Calculated properties

According to r2SCAN+rVV10, the reaction Mo(C6H6)(C6H6·H)* + H2 → MoH(C6H6)* + C6H6·H2 on amorphous SiO2 with 4.1 OH per nm², carrying the product of O-H* + Mo(C6H6)2 → O-Mo(C6H6)(C6H6·H)* (cell footprint 1.45 nm²) (remark: not checked against measurements; a lower path may exist; one patch of a glass that a learned potential made; the precursor's own reaction is doubtful; the saddle covers only part of the step; the slab has a lower form) has an activation barrier (from the adsorbed state) of 0.93 eV and a transition-state energy (relative to the separated reactants) of 0.84 eV.
At the optB88-vdW//r2SCAN+rVV10 level, the reaction EtOH → OEt* + H* (by O-H scission, opening one of the surface's Si-Si bonds; EtOH = ethanol) on Si(100)-(2×1):H with one H per dimer atom (cell footprint 1.18 nm²) (remark: r2SCAN+rVV10 missed its lab check on barriers) shows an activation barrier (from the adsorbed state) of 1.10 eV and a transition-state energy (relative to the separated reactants) of 0.71 eV.